Crystal; Space group; Method; ΔE_f [eV atom⁻¹]
tetragonal SrIrPdSi2; #119; r2SCAN meta-GGA; -0.81
Ti5CuGa3; P63/mcm; r2SCAN meta-GGA; -0.41
orthorhombic AlSAt; #29; r²SCAN+rVV10; -0.92
orthorhombic ZrTi2Al; #63; r2SCAN meta-GGA; -0.28